Computed values

| crystal | space group | system | theory | remark | result |
|---|---|---|---|---|---|
| Cd2Sn2AsP3 | Fmm2 | - | SevenNet-0 (machine-learned potential) | - | bulk modulus 53 GPa |
| Hf2Co4Ga3 | C2/m | - | HSE06 | - | density of states within about 0.2 eV of the Fermi level 0.252 states/eV per atom; spin polarisation near the Fermi level -23.63 %; largest spin moment on one atom 1.485 μB |
| (110)-oriented Pb7S5Se2 surface | P-1 | 8.2 Å film | r²SCAN | - | electron affinity 3.49 eV |
| Sr5Mg | R32 | (10-10) surface, 6.0 Å film | vdW-DF-C09 | doubtful: it includes the strain energy of another functional's geometry | surface energy 0.62 J/m2 |
| Zr6PtSb2 | P31m | lead-on-antimony substitution (Pb_Sb), 1 in 12 | r²SCAN | - | lattice constant a 7.861 Å; lattice constant c 3.710 Å; mean distance from the doped site to its 9 nearest neighbours 3.047 Å; change in volume per atom 0.233 % |
| ordered Hf0.6Ti0.4S0.8Se1.2 | - | sheet | LDA | - | electron affinity 5.55 eV |
| TaNi | P4/mmm | neutral boron interstitial (B_i), 32-atom cell | r²SCAN | - | largest shift of a host atom 0.359 Å |
| Cs2SrSn2Se4 | C2/m | - | PBEsol | - | shear modulus (Hill average) 10.48 GPa; Young's modulus (Hill average) 27.12 GPa; Poisson's ratio (Hill average) 0.293; longitudinal speed of sound in a polycrystal 2.695 km/s; transverse speed of sound in a polycrystal 1.457 km/s |
| MgIn2GeN4 | I-42m | copper-on-magnesium substitution (Cu_Mg), 1 in 5 | r²SCAN | - | calculated widest gap near the Fermi level 0.791 eV; calculated gap between filled and empty levels 0.791 eV |
| La2Ni2Au | Cmmm | barium-on-lanthanum substitution (Ba_La), 12.5% Ba | r²SCAN | - | lattice constant a 4.003 Å; lattice constant b 13.95 Å; lattice constant c 3.909 Å; mean distance from the doped site to its 10 nearest neighbours 3.250 Å; change in volume per atom 1.831 % |
| (100)-oriented BaLaBi surface | I4/mmm | 7.4 Å film | r²SCAN | - | density of states within about 0.2 eV of the Fermi level 1.074 states/eV per atom |
| Hf2STe3 | C2/m | sheet, 1 layer | r2SCAN+SOC | - | density of states within about 0.2 eV of the Fermi level 0.172 states/eV per atom |
| (010)-oriented KCNSe surface | P21/c | 3.7 Å film | r²SCAN | - | ionization potential 5.58 eV |
| Ra2ScSbO6 | Fm-3m | - | r2SCAN-L | - | volume 14.5 Å³/atom |
| Hf4Nb2TiC7 | Imm2 | nitrogen-on-carbon substitution (N_C) (site 3 of 7), 1 in 14 | r2SCAN+SOC | - | density of states within about 0.4 eV of the Fermi level 0.236 states/eV per atom |
| Na2AcSbTe4 | P2/m | neutral tellurium self-interstitial (Te_i), 32-atom cell, from the pure elements | r²SCAN | - | formation energy 0.58 eV |
| TiCoGe | P31m | molybdenum-on-germanium substitution (Mo_Ge) (next to 3 Co and 6 Ti), 1 in 9 | HSE06 | doubtful: it includes the strain energy of another functional's geometry | substitution energy 5.06 eV |
| YSI | - | sheet | HSE06 | - | calculated widest gap near the Fermi level 3.810 eV; calculated gap between filled and empty levels 3.810 eV |
| MgCN2 | R-3m | Cd substituting for Mg, 1 in 8 | HSE06 | doubtful: it includes the strain energy of another functional's geometry | substitution energy 3.08 eV |
| Sr6GeN2 | C2/m | - | r²SCAN | - | volume 31.7 Å³/atom |
| ScMoO4F | C2/m | - | PBEsol | doubtful | hole mass (harmonic mean over directions) 4.053 m_e |
| Au3CuIn | - | (100) film, about 8 Å thick (on the ordered crystal's own axes), with Sn for the outermost In | r²SCAN | - | density of states within about 0.2 eV of the Fermi level 0.397 states/eV per atom |
| Ca6TiO8 | Fm-3m | neutral oxygen self-interstitial (O_i), 30-atom cell | PBEsol | - | largest shift of a host atom 1.298 Å |
| (110)-oriented Nb3W4Mo surface | P4mm | 6.7 Å film | r²SCAN | - | density of states within about 0.2 eV of the Fermi level 0.999 states/eV per atom |